- hexagonal YGa2(11-20) grown on hexagonal PbI2(0001) [4H polytype]: r²SCAN+rVV10 (remark: this method failed a lab check: work of separation) work of separation 0.389 J/m²
- Fddd Ag2SO4(011) on P-43n Ag3PO4(110): r²SCAN+rVV10 work of separation 0.800 J/m², shortest distance across 2.18 Å, interface dipole -0.301 eV